Calculations on β-O2Pb with GGA-PBEsol yield a crystal density of 9.306 g/cm^3, a ⟨dNN⟩ of 2.174 Å, a lattice parameter a of 4.999 Å, a c-axis lattice parameter of 3.416 Å and an average distance from the Pb site to its 6 nearest neighbors of 2.181 Å. When it is measured, the density is 9.375 g/cm³ (β, single crystal) and a = 4.961, c = 3.385 Å (β, rutile structure, powder diffraction). Calculations on MoSiV (F-43m) with GGA-PBEsol yield a crystal density of 5.890 g/cm^3, a ⟨dNN⟩ of 2.521 Å, a lattice parameter a of 5.822 Å and an average distance from the Mo site to its 8 nearest neighbors of 2.521 Å. With GGA-PBEsol, we obtain for YPS4 (I-4) a crystal density of 3.113 g/cm^3, a ⟨dNN⟩ of 2.170 Å, a lattice parameter a of 6.185 Å, a c-axis lattice parameter of 6.920 Å and an average distance from the Y site to its 4 nearest neighbors of 2.728 Å. With GGA-PBEsol, we obtain for 3C-SiC (F-43m) (-1% uniaxial strain along [001]) a crystal density of 3.237 g/cm^3, a ⟨dNN⟩ of 1.883 Å, a minimum distance from Si to its nearest neighbors of 1.883 Å, a first-shell Si bond distance (max.) of 1.883 Å and an average lateral strain of 0.268 %. Experiment gives unstrained SiC (β, F-43m) a density of 3.16 g/cm³.